DFT results

Calculations on ZrTaVSi6 (P2) with r²SCAN yield a formation enthalpy of -0.43 eV atom⁻¹.
Calculations on Ta2Nb4C3N3 (P3m1) with MACE-MPA-0 (machine-learned potential) yield a formation enthalpy of -0.78 eV atom⁻¹.
With HSE, we obtain for Cu2STe (P-4m2) (remark: doubtful: it includes the strain energy of another functional's geometry) a formation enthalpy of -0.11 eV atom⁻¹.
With SevenNet-l3i5 (machine-learned potential), we obtain for PbB2ZrS6 (R-3) a formation enthalpy of -0.70 eV atom⁻¹.
With GGA-PBEsol, we obtain for NaN3 (sodium azide) (R-3m) (started as R-3m) a formation enthalpy of -0.18 eV atom⁻¹. In the lab, it shows a formation enthalpy of 21.7 kJ/mol (298.15 K).
With SCAN, we obtain for BaBiBS4 (C2/m) (remark: doubtful: it includes the strain energy of another functional's geometry) a formation enthalpy of -1.09 eV atom⁻¹.
Calculations on Cd2HgZn3Se6 (P3m1) with GGA-PBEsol yield a formation enthalpy of -0.53 eV atom⁻¹.
Calculations on TaNbAsP (Pmm2) with SCAN (remark: doubtful: it includes the strain energy of another functional's geometry) yield a formation enthalpy of -0.82 eV atom⁻¹.
Calculations on Na2MgSbH (P4/mmm) with HSE (remark: doubtful: it includes the strain energy of another functional's geometry) yield a formation enthalpy of -0.34 eV atom⁻¹.
Calculations on CaIn2Te4 (Cccm) with LDA yield a formation enthalpy of -0.67 eV atom⁻¹.
Calculations on MnGa2Al6 (P-62m) with AM05 yield a formation enthalpy of -0.08 eV atom⁻¹.
Calculations on ScLa2Y (P4/mmm) with optB88-vdW yield a formation enthalpy of 0.08 eV atom⁻¹.
Calculations on Cs3RbSe2 (P-4m2) with optPBE-vdW yield a formation enthalpy of -1.16 eV atom⁻¹.
With r²SCAN, we obtain for Ag2Al (P-62m) a formation enthalpy of -0.06 eV atom⁻¹.
With GGA-PBEsol, we obtain for Pd9Al2Cd (P-3m1) a formation enthalpy of -0.49 eV atom⁻¹.
Calculations on Mg2LuAg (F-43m) with vdW-DF-C09 yield a formation enthalpy of -0.14 eV atom⁻¹.
With rVV10, we obtain for Cu2SbNS8 (C2) a formation enthalpy of 0.16 eV atom⁻¹.
With SevenNet-0 (machine-learned potential), we obtain for YAg5Sb (P4/mmm) (remark: doubtful: it relaxed to a cell whose proportions differ from the given one's by over 8%) a formation enthalpy of -0.08 eV atom⁻¹.
With HSE, we obtain for AgZnNO4 (I-4) a formation enthalpy of -0.34 eV atom⁻¹.
With r²SCAN, we obtain for NbAg4 (I4/m) a formation enthalpy of 0.34 eV atom⁻¹.
With LDA, we obtain for NbMoAs2 (P3m1) a formation enthalpy of -0.49 eV atom⁻¹.
Calculations on HfTi2Cr (Immm) with HSE yield a formation enthalpy of 0.29 eV atom⁻¹.
Calculations on Y2Ti3MnAl4C2 (Fmmm) with r2SCAN+rVV10 (remark: not the ground state) yield a formation enthalpy of -0.44 eV atom⁻¹.
With GGA-PBEsol, we obtain for LiYSe2 (R3m) a formation enthalpy of -1.66 eV atom⁻¹.